Computed values

1. HfTaC2(100) slab [P4/nmm], 9.6 Å thin film: r²SCAN density of states within about 0.2 eV of the Fermi level 0.340 states/eV per atom
2. YFePdSi2(100) slab [I-4m2], 5.9 Å thin film: PBEsol+SOC (remark: doubtful) magnetic moment 0.1 μB/atom
3. Sc4Pt3Ag [R-3m], neutral vacancy on the Pt sublattice (V_Pt) (14-fold site), 32 atoms per supercell: HSE density of states within about 0.4 eV of the Fermi level 0.461 states/eV per atom
4. K2AsOF5 [I4mm]: GGA-PBEsol static dielectric constant 6
5. Na2PtS2(010) slab [Immm], 6.6 Å thin film: mTASK ionization potential 4.6 eV
6. Ta3C2 [R-3m]: HSE density of states within about 0.2 eV of the Fermi level 0.220 states/eV per atom
7. Ru3Co2Al5 [P2/m]: revTPSS density of states within about 0.4 eV of the Fermi level 0.667 states/eV per atom
8. Ti2WIn [P4/mmm], neutral In vacancy, 32-atom cell, from the pure elements: HSE (remark: doubtful: it includes the strain energy of another functional's geometry) formation energy 2.9 eV
9. Sn2Si6C7Ge [R3m]: GFN1-xTB (tight binding) density of states within about 0.4 eV of the Fermi level 0.057 states/eV per atom
10. Ru2IrCo4 [R3m]: optPBE-vdW density of states within about 0.2 eV of the Fermi level 1.317 states/eV per atom, spin polarisation near the Fermi level -25.11 %, largest spin moment on one atom 1.514 μB
11. Ba2YO3F(100) slab [P4/nmm], 6.5 Å thin film: BLYP surface energy 0.7 J/m2
12. Pd3CuO [Pm-3m]: r²SCAN volume 14 Å³/atom